DFT results

hexagonal YMg15 (space group P-6m2), lithium on the magnesium site (site 5 of 5), substituted fraction x = 1/30 | DFT-r2SCAN | electronic DOS in a window of about ±0.4 eV centered on the Fermi energy: 0.453 states/eV per atom
Ruddlesden-Popper TiSr2O4 (space group I4/mmm), gadolinium on the titanium site, substituted fraction x = 1/5 | DFT-PBEsol | net spin magnetization integrated over the cell: 6 μB | largest local magnetic moment (spin contribution): 6.395 μB
monoclinic Ga7InP2As6 (space group Cm), bismuth on the arsenic site (site 3 of 6), substituted fraction x = 1/12 | optB86b-vdW (remark: doubtful: it includes the strain energy of another functional's geometry) | substitution energy: 1.10 eV
BaMgAuGa2 (space group Imm2), (100) surface, 6.7 Å film | DFT-HSE06 (remark: doubtful) | electronic DOS in a window of about ±0.2 eV centered on the Fermi energy: 0.478 states/eV per atom
monoclinic Zn2HgCdSe4 (space group Cm) | DFT-PBEsol | a-axis lattice constant: 7.178 Å | b: 4.145 Å | c lattice constant: 13.87 Å | ρ: 6.209 g cm⁻³ | avg. NN distance rNN: 2.495 Å | mean bond length at the Se site for 4-fold coordination: 2.549 Å
rhombohedral CdAt2 (space group R-3m) | HSE06+D3 | electron band mass: 0.15 m_0
orthorhombic SnGa2Pd3Sr3 (space group Amm2) | DFT-HSE06 (remark: doubtful: the cells may differ in a second way, such as a distortion that only some of them made, so their differences needn't come from the stated change) | atomic volume: 23.9 Å³/atom
Pd3In2S2 (space group R-3m), Se substituting for S, 1 in 8 | DFT-PBEsol | substitution energy: 0.17 eV